Formula & Space group & Theory & Result \\
\hline
NiAs-type IrSb & - & DFT-PBE & density 13.03 g/cm³; energy above competing phases 103 meV/atom; cohesive energy 5.18 eV/atom; states at Fermi level 0.52 per eV per atom \\
CsPdSi & C2/m & r2SCAN+rVV10 & net moment 0.00 μB per atom \\